Q: What does r2SCAN+rVV10 give for C5H4NI (No. 43)?
A: The Bader partial charge averaged over C sites is 0.16 e, the Bader partial charge averaged over H sites is 0.07 e, the Bader partial charge averaged over N sites is -1.31 e and the Bader partial charge averaged over I sites is 0.20 e.

Task: estimate the r²SCAN result for Na2YIrO6 (P21/c).
Answer: Bader partial charge averaged over Na sites 0.89 e, Bader partial charge averaged over Y sites 2.24 e, Bader partial charge averaged over Ir sites 2.50 e and Bader partial charge averaged over O sites -1.08 e

Task: estimate the r²SCAN result for Ga4InAg3Sr2 (No. 115).
Answer: Bader partial charge averaged over Sr sites 1.40 e, Bader partial charge averaged over Ag sites -0.68 e, Bader partial charge averaged over In sites -0.07 e and Bader partial charge averaged over Ga sites -0.17 e

Task: estimate the r²SCAN result for FeCr2C2 (No. 63).
Answer: Bader partial charge averaged over Cr sites 1.04 e, Bader partial charge averaged over Fe sites 0.74 e and Bader partial charge averaged over C sites -1.42 e

Q: What does r2SCAN+rVV10 give for ordered K0.5Na0.5S (No. 189)?
A: The Bader partial charge averaged over K sites is 0.79 e, the Bader partial charge averaged over Na sites is 0.87 e and the Bader partial charge averaged over S sites is -0.83 e.

Q: What does r²SCAN give for Al3Pt2NiZrHf2 (No. 38)?
A: The Bader partial charge averaged over Hf sites is 1.73 e, the Bader partial charge averaged over Zr sites is 1.67 e, the Bader partial charge averaged over Ni sites is -3.17 e, the Bader partial charge averaged over Pt sites is -3.01 e and the Bader partial charge averaged over Al sites is 1.35 e.

Task: estimate the r²SCAN result for Pt2O3F2 (No. 2).
Answer: Bader partial charge averaged over Pt sites 1.76 e, Bader partial charge averaged over O sites -0.79 e and Bader partial charge averaged over F sites -0.57 e

Task: estimate the r2SCAN+rVV10 result for SnY4Se2 (No. 63).
Answer: Bader partial charge averaged over Y sites 1.44 e, Bader partial charge averaged over Sn sites -2.26 e and Bader partial charge averaged over Se sites -1.74 e

Q: What does r2SCAN+rVV10 give for PtBaAs (No. 109)?
A: The Bader partial charge averaged over Ba sites is 1.32 e, the Bader partial charge averaged over Pt sites is -0.81 e and the Bader partial charge averaged over As sites is -0.51 e.

Q: What does r²SCAN give for La2MgIr2 (Immm)?
A: The Bader partial charge averaged over La sites is 1.35 e, the Bader partial charge averaged over Mg sites is 1.42 e and the Bader partial charge averaged over Ir sites is -2.06 e.

Task: estimate the r²SCAN result for CaP5 (P21/m).
Answer: Bader partial charge averaged over Ca sites 1.47 e and Bader partial charge averaged over P sites -0.29 e

Q: What does r²SCAN give for Ga5Y3S12 (No. 230)?
A: The Bader partial charge averaged over Y sites is 2.08 e, the Bader partial charge averaged over Ga sites is 1.37 e and the Bader partial charge averaged over S sites is -1.09 e.

Task: estimate the r²SCAN result for ordered Ni3Sn0.75Ge0.25 (No. 123).
Answer: Bader partial charge averaged over Ni sites -0.16 e, Bader partial charge averaged over Sn sites 0.58 e and Bader partial charge averaged over Ge sites 0.21 e

Q: What does r²SCAN give for Au6Sn2Sb (C2/m)?
A: The Bader partial charge averaged over Au sites is -0.39 e, the Bader partial charge averaged over Sn sites is 0.85 e and the Bader partial charge averaged over Sb sites is 0.61 e.

Task: estimate the r²SCAN result for Cu3SiSeS3 (No. 8).
Answer: Bader partial charge averaged over Cu sites 0.56 e, Bader partial charge averaged over Si sites 2.47 e, Bader partial charge averaged over Se sites -0.87 e and Bader partial charge averaged over S sites -1.10 e

Task: estimate the r²SCAN result for AlNbTi4 (No. 63).
Answer: Bader partial charge averaged over Ti sites 0.48 e, Bader partial charge averaged over Nb sites -1.26 e and Bader partial charge averaged over Al sites -0.64 e

Task: estimate the r2SCAN+U+rVV10 result for VBrF (C2/m).
Answer: Bader partial charge averaged over V sites 1.48 e, Bader partial charge averaged over Br sites -0.66 e and Bader partial charge averaged over F sites -0.82 e

Task: estimate the r2SCAN+U result for Cr2Am(P2O7)2 (P-1).
Answer: Bader partial charge averaged over Cr sites 1.99 e, Bader partial charge averaged over Am sites 1.75 e, Bader partial charge averaged over P sites 3.88 e and Bader partial charge averaged over O sites -1.52 e

Q: What does r2SCAN+rVV10 give for Bi2HfSr (No. 166)?
A: The Bader partial charge averaged over Sr sites is 1.36 e, the Bader partial charge averaged over Hf sites is 1.57 e and the Bader partial charge averaged over Bi sites is -1.47 e.

Task: estimate the r²SCAN result for BaHf2N3 (Immm).
Answer: Bader partial charge averaged over Ba sites 1.23 e, Bader partial charge averaged over Hf sites 2.18 e and Bader partial charge averaged over N sites -1.86 e

Q: What does r²SCAN give for GaBiBa2O6 (No. 166)?
A: The Bader partial charge averaged over Ba sites is 1.62 e, the Bader partial charge averaged over Bi sites is 2.54 e, the Bader partial charge averaged over Ga sites is 1.98 e and the Bader partial charge averaged over O sites is -1.29 e.

Task: estimate the r2SCAN+rVV10 result for MnKTe2 (No. 119).
Answer: Bader partial charge averaged over K sites 0.80 e, Bader partial charge averaged over Mn sites 0.92 e and Bader partial charge averaged over Te sites -0.86 e

Q: What does r2SCAN+U give for Mn2CoO4 (No. 141)?
A: The Bader partial charge averaged over Co sites is 1.39 e, the Bader partial charge averaged over Mn sites is 1.81 e and the Bader partial charge averaged over O sites is -1.25 e.

Task: estimate the r²SCAN result for PtNiCoV (No. 47).
Answer: Bader partial charge averaged over V sites 1.22 e, Bader partial charge averaged over Co sites 0.03 e, Bader partial charge averaged over Ni sites -0.14 e and Bader partial charge averaged over Pt sites -1.10 e

Q: What does r²SCAN give for ZnZr2Sc (No. 99)?
A: The Bader partial charge averaged over Sc sites is 1.24 e, the Bader partial charge averaged over Zr sites is 0.14 e and the Bader partial charge averaged over Zn sites is -1.39 e.

Task: estimate the r²SCAN result for InCu2Pr (No. 225).
Answer: Bader partial charge averaged over Pr sites 1.34 e, Bader partial charge averaged over Cu sites -0.56 e and Bader partial charge averaged over In sites -0.22 e

Q: What does r²SCAN give for Cu4Pt5Co (No. 123)?
A: The Bader partial charge averaged over Co sites is 0.65 e, the Bader partial charge averaged over Pt sites is -0.45 e and the Bader partial charge averaged over Cu sites is 0.40 e.

Q: What does r²SCAN give for NpBi2Li3Se6 (No. 12)?
A: The Bader partial charge averaged over Li sites is 0.91 e, the Bader partial charge averaged over Bi sites is 1.16 e, the Bader partial charge averaged over Np sites is 1.80 e and the Bader partial charge averaged over Se sites is -1.14 e.

Task: estimate the r²SCAN result for TaRhGa (P63/mmc).
Answer: Bader partial charge averaged over Ta sites 1.03 e, Bader partial charge averaged over Rh sites -1.07 e and Bader partial charge averaged over Ga sites 0.03 e

Task: estimate the r²SCAN result for In5Pd3Mg2 (No. 36).
Answer: Bader partial charge averaged over Mg sites 1.55 e, Bader partial charge averaged over Pd sites -1.26 e and Bader partial charge averaged over In sites 0.14 e

Q: What does r²SCAN give for AlCu9Sr2 (No. 65)?
A: The Bader partial charge averaged over Sr sites is 1.33 e, the Bader partial charge averaged over Cu sites is -0.41 e and the Bader partial charge averaged over Al sites is 1.07 e.

Q: What does r²SCAN give for CrMn2Ni9 (P4/mmm)?
A: The Bader partial charge averaged over Cr sites is 0.85 e, the Bader partial charge averaged over Mn sites is 0.68 e and the Bader partial charge averaged over Ni sites is -0.24 e.